Computed values

formula & symmetry & system & experiment & theory & remark & result \\
\hline
orthorhombic Ag1 Pd5 & Cmmm, orthorhombic & (010)-oriented surface, 5.9 Å thick & - & r2SCAN+D3(BJ)-ATM+SOC & - & theoretical band gap 0.00 eV \\
tetragonal Ba1 Ir1 P2 Rh1 & I$\bar{4}$m2, tetragonal & neutral Ir on the Rh site, simulation box of 25 atoms & - & PBEsol & - & density of electronic states g(E) within roughly 0.4 eV on either side of the Fermi level 0.501 states/eV per atom \\
L21 Rh$_2$CuSn & - & (110)-oriented surface, 6.5 Å thick & - & r2SCAN+SOC & - & density of electronic states g(E) within roughly 0.2 eV on either side of the Fermi level 0.808 states/eV per atom \\
tetragonal O4 Ru1 Ta1 & I4$_1$md, tetragonal & - & - & HSE06 & - & total magnetic moment per atom 0.17 μB per atom \\
trigonal Al8 Nb1 Pt6 & P$\bar{3}$1m, trigonal & long dopant–dopant distance & - & BEEF-vdW & doubtful: it includes the strain energy of another functional's geometry & defect pairing energy (negative when pairing is favourable) -0.045 eV \\
HgS & P42/mnm & neutral S-on-Hg antisite, 32-atom cell & undoped HgS (trigonal): band gap 2.0 eV (approximate value) & M06-HF & doubtful & theoretical width of the largest electronic gap close to E$_F$ 5.012 eV \\
orthorhombic Ag4 Bi1 Sb3 Sr2 & C222, orthorhombic & substitutional As impurity at the Sb site (4-fold site), site fraction 1/9 & - & r2SCAN & doubtful & density of electronic states g(E) within roughly 0.4 eV on either side of the Fermi level 0.236 states/eV per atom \\
rhombohedral C1 N1 Nb1 Ta1 & R$\bar{3}$m, rhombohedral & substitutional Bi impurity at the Nb site, site fraction 1/8 & - & r2SCAN & - & energy of substitution 6.96 eV \\
tetragonal Cs1 Cu1 K4 O2 Se1 & P4/mmm, tetragonal & substitutional F impurity at the O site, site fraction 1/8 & - & DD-r2SCANH & - & theoretical width of the largest electronic gap close to E$_F$ 2.355 eV; net magnetic moment of the simulation cell (spin only) 1 μ_B; maximum atom-resolved spin moment 0.182 μ_B \\
monoclinic B4 Co3 Fe5 & Cm, monoclinic & substitutional Mn impurity at the Fe site (site 4 of 5), site fraction 1/15 & - & r2SCAN+rVV10 & doubtful: it includes the strain energy of another functional's geometry & energy of substitution -0.05 eV \\
rhombohedral Bi4 La8 Sn1 Te3 & R$\bar{3}$m, rhombohedral & substitutional Sb impurity at the Bi site (site 1 of 2), site fraction 1/8 & - & PET-OMat-S (machine-learned potential) & - & energy of substitution -0.45 eV \\
tetragonal Al1 W1 & P4/nmm, tetragonal & (100)-oriented surface, 13.0 Å thick & - & PBEsol & - & density of electronic states g(E) within roughly 0.2 eV on either side of the Fermi level 0.535 states/eV per atom \\
Br2 Se1 Sr2 & - & substitutional Cl impurity at the Br site in a sheet, site fraction 1/14 & - & HSE06 & - & energy of substitution -0.41 eV \\
hexagonal Ge1 Rh1 Ti1 & P6$_3$/mmc, hexagonal & (10$\bar{1}$0)-oriented surface, 11.2 Å thick & - & HSE06 & doubtful: it includes the strain energy of another functional's geometry & surface energy 2.08 J m⁻² \\
monoclinic C1 Ge2 Si13 & Cm, monoclinic & - & - & sX-LDA & doubtful & theoretical width of the largest electronic gap close to E$_F$ 0.202 eV; theoretical electronic gap between occupied and empty levels 0.202 eV \\
cubic Al1 La3 O1 & Pm$\bar{3}$m, cubic & substitutional S impurity at the O site, site fraction 1/8 & - & HSE06 & doubtful: it includes the strain energy of another functional's geometry & energy of substitution 2.92 eV \\
monoclinic S1 Se3 Sn1 V1 & Pm, monoclinic & - & - & HSE06+D3(BJ) & - & maximum atom-resolved spin moment 1.360 μ_B \\
cubic Ce2 O3 S1 & Pn$\bar{3}$m, cubic & - & - & HSE06 & - & theoretical band gap 2.60 eV \\
cubic B1 Bi2 Pd6 & Fm$\bar{3}$m, cubic & (111)-oriented surface, 14.5 Å thick & - & vdW-DF2 & - & theoretical band gap 0.00 eV \\
Fe13Ge3 & Pm-3m & Mo substituting for Fe (site 1 of 4), 1 in 26 & - & PBEsol & - & density of electronic states g(E) within roughly 0.4 eV on either side of the Fermi level 0.931 states/eV per atom; spin polarization P close to the Fermi level 8.26 %; net magnetic moment of the simulation cell (spin only) 43.54 μ_B; maximum atom-resolved spin moment 2.531 μ_B \\
Al1 Ga1 Pt1 Sc1 & - & thin film exposing the (110) face, slab thickness of about 12 Å, indexed in the ordered cell, Sc atoms nearest the surface replaced with Lu & - & HSE06 & - & vacuum work function 3.12 eV \\
tetragonal Cd1 S2 Zn1 & P$\bar{4}$m2, tetragonal & (100)-oriented surface, 17.7 Å thick & - & PET-OMat-S (machine-learned potential) & - & surface energy 0.35 J m⁻² \\
monoclinic As1 B4 Bi1 P1 Sb1 & Pm, monoclinic & - & - & r2SCAN & doubtful & conduction-band effective mass 0.31 m_e \\
monoclinic Al3 In1 P3 Sb1 & Pm, monoclinic & - & - & MACE-MPA-0+D3(BJ) (machine-learned potential) & - & B$_0$ 83 GPa \\
orthorhombic O8 Ta1 Ti2 V1 & Imm2, orthorhombic & - & - & MACE-MPA-0 (machine-learned potential) & - & Voigt–Reuss–Hill shear modulus 83.51 GPa; Young's modulus (Voigt–Reuss–Hill average) 219.2 GPa; Poisson's ratio (Voigt–Reuss–Hill average) 0.313; v$_L$ (polycrystal) 7.361 km s⁻¹; polycrystalline transverse sound velocity 3.842 km s⁻¹; Θ$_D$ (elastic) 572.9 K \\
orthorhombic Fe14 Ge1 Zn1 & Cmmm, orthorhombic & neutral Fe-site vacancy (site 5 of 6), simulation box of 32 atoms & - & PBEsol & - & density of electronic states g(E) within roughly 0.4 eV on either side of the Fermi level 0.950 states/eV per atom; spin polarization P close to the Fermi level -2.12 %; net magnetic moment of the simulation cell (spin only) 59.02 μ_B; maximum atom-resolved spin moment 2.467 μ_B \\
TiVC & I41md & (110) surface, 8.5 Å film & - & PET-OMat-S (machine-learned potential) & - & surface energy 2.03 J m⁻² \\
PbFCl-type NdSF & - & - & - & TASK & - & maximum atom-resolved spin moment 2.919 μ_B \\
trigonal Co1 Ni2 Pt2 Si4 & P3m1, trigonal & - & - & PET-OMat-S (machine-learned potential) & - & cell volume per atom 14.1 Å³ per atom \\
rhombohedral Pt1 S4 Se3 Y8 & R$\bar{3}$m, rhombohedral & neutral S on the Se site, 32-atom simulation cell, with respect to the elemental phases & - & r2SCAN & - & formation energy -0.47 eV \\
tetragonal Pt3 Ru1 Si4 Zr2 & P$\bar{4}$m2, tetragonal & - & - & SOGGA11 & - & density of electronic states g(E) within roughly 0.4 eV on either side of the Fermi level 0.348 states/eV per atom \\
orthorhombic As4 Sc5 Se1 & Immm, orthorhombic & neutral Sc-site vacancy (site 1 of 3), 30-atom simulation cell, with respect to the elemental phases & - & LDA & doubtful: it includes the strain energy of another functional's geometry & formation energy 4.16 eV \\